{"formula": "Ni4 Sc1", "sg": "C2/m, #12", "xc": "r²SCAN", "V/N [Å³/atom]": 12.5}
{"formula": "YPdPt2Si2", "sg": "P-3m1", "xc": "r²SCAN", "interband part of Im ε(ω) at a photon energy of 0.5 eV": 32, "interband part of Im ε(ω) at a photon energy of 0.75 eV": 25, "interband part of Im ε(ω) at a photon energy of 1 eV": 32, "interband part of Im ε(ω) at a photon energy of 1.25 eV": 30, "interband part of Im ε(ω) at a photon energy of 1.5 eV": 22, "interband part of Im ε(ω) at a photon energy of 2 eV": 11}
{"formula": "VWRh6", "sg": "P-6m2", "xc": "r²SCAN", "shortest V–Rh bond length [Å]": 2.66, "closest Rh–Rh contact distance [Å]": 2.67, "shortest W–Rh bond length [Å]": 2.67}
{"formula": "Au1 La3 O6", "sg": "P2/m, #10", "xc": "r²SCAN", "band gap Eg neglecting spin-orbit coupling (r2SCAN) [eV]": 2.19}
{"formula": "As4 Se8 Si1", "sg": "F-43m, #216", "xc": "r2SCAN+rVV10", "energy offset between the first and second valence bands [eV]": 0.00}
{"formula": "cubic CsMgPO4·6H2O", "xc": "r2SCAN shifted to the HSE06 gap", "long-wavelength index of refraction": 1.49, "high-frequency dielectric constant ε∞": 2.23, "real refractive index (589 nm)": 1.50, "constringence": 79, "direct absorption onset at α = 1 μm⁻¹ [eV]": 7.59, "theoretical energy difference ΔE (absorption onset minus band gap) [eV]": 1.15}
{"formula": "Ca2Rh3PtSb4", "sg": "P-4m2", "xc": "r²SCAN", "interband part of Im ε(ω) at a photon energy of 3 eV": 6.6, "interband part of Im ε(ω) at a photon energy of 5 eV": 7.4}
{"formula": "Cl8 Cu2 Mn1 Rb1", "sg": "P-1, #2", "xc": "r2SCAN+U+rVV10", "CBM effective mass [m_0]": 4.30}
{"formula": "KNaCmTaO5", "sg": "P4/nmm, #129", "xc": "r²SCAN", "m*_DOS (electrons) [m_0]": 1.2, "Nc at 300 K [cm^-3]": 3.2e+19, "energy offset of the next same-spin conduction band [eV]": 0.48, "hole effective mass [m_0]": 3.0, "m*_DOS,h [m_0]": 4.2, "effective density of states in the valence band at 300 K [cm^-3]": 2.2e+20}
{"formula": "Cr1 O7 P2", "sg": "C2, #5", "xc": "r2SCAN+U", "DOS at the Fermi level [per eV per atom]": 0.068}
{"formula": "Ba2 Ni1 Pt6 Si1", "sg": "R-3m, #166", "xc": "r²SCAN", "Ni quadrupolar coupling magnitude [MHz]": 5.55, "highest nuclear quadrupole resonance frequency of nickel [MHz]": 2.78, "Vzz(Si) [×10²¹ V/m²]": -4.72, "EFG asymmetry parameter η at the Si site": 0.00}
{"formula": "C26H28Cl2N4O2RuS2", "sg": "C2", "xc": "r2SCAN+rVV10", "n(C 2p) per atom summed over filled states": 2.9, "DOS-weighted average of E − E_VBM over occupied C 2p states [eV]": -5.51, "n(O 2p) per atom summed over filled states": 4.8, "DOS-weighted average of E − E_VBM over occupied O 2p states [eV]": -3.70, "n(S 3p) per atom summed over filled states": 2.5, "DOS-weighted average of E − E_VBM over occupied S 3p states [eV]": -6.59}
{"formula": "Ca1 Co1 La2 O6", "sg": "P-1, #2", "xc": "r2SCAN+U", "m*_DOS (electrons) [m_0]": 8.6, "Nc at 300 K [cm^-3]": 6.4e+20, "energy offset of the next same-spin conduction band [eV]": 0.89, "ΔE from CBM to opposite-spin CBM [eV]": 0.19, "hole effective mass [m_0]": 3.2, "m*_DOS,h [m_0]": 4.0}
{"formula": "Ti5Co6Ga", "sg": "Immm", "xc": "r²SCAN", "mean Bader charge on titanium atoms [e]": 1.35, "mean Bader charge on cobalt atoms [e]": -1.10, "mean Bader charge on gallium atoms [e]": -0.11}
{"formula": "Pa2CHTe2", "sg": "Ibam", "xc": "r²SCAN", "μ_0M_s [T]": 0.093, "electron spin polarisation at εF [%]": 94}
{"formula": "BaCo2Ga5", "sg": "Immm", "xc": "r²SCAN", "formation energy per atom [eV per atom]": -0.29}